First-principles data

MoSSe, isolated sheet, isotropic in-plane strain of +3%; PBEsol; ionization potential 5.58 eV
SiV2MoO10, sheet, +3% uniaxial strain in its plane, at right angles to a shortest lattice vector; PET-OMat-S (machine-learned potential); strain energy 2.733 meV/atom; σ2D (uniaxial, tensile positive) 1.138 N/m
In2GaAlAs4 [R3m]; PBEsol+D3 (remark: doubtful: the gap is so narrow that the bands may be crossed or inverted); calculated minimum vertical band gap 0.054 eV
rutile GeO2 [P42/mnm], started as Pnnm; PBE; relative total energy (Pbcn phase taken as zero) -37.10 meV/atom
Y2ScAlO6 [P-6m2, #187]; MS2; calculated minimum vertical band gap 3.547 eV
LiAgNb2O6 [R3]; PW91; calculated energy gap 2.49 eV
In2Ga2Sb3P [R3m, #160], uniaxially strained by +1.5% along [11-20]; PBE; a 4.440 Å; c lattice constant 42.98 Å; density 5.136 g cm⁻³; mean nearest-neighbor separation 2.628 Å; min. In–1NN distance 2.661 Å; d_max from In to its first coordination shell 2.887 Å
HfCrCN [R3m], on the lattice of HfWCN; PBE; net spin moment 0.64 μ_B/atom